Computed values

MoRuHg (space group I4mm, No. 107)
functional: r²SCAN
lowest optical phonon at the zone centre (negative if imaginary): 74.07 cm⁻¹